According to derived from harmonic phonons (r²SCAN, with PBE+U's Born charges), LiCrF4 in Cmmm has a r2SCAN harmonic volumetric specific heat at 298 K of 3.12 MJ/(m³·K).